Simulation summary

formula  space group  theory  remark  mixing energy relative to Cs2AgInCl6 and Cs2AgInBr6 in the Fm-3m structure [meV atom⁻¹]
Cs2AgInBr5Cl  I4mm, #107  PBE  doubtful: it includes the strain energy of another functional's geometry  2.128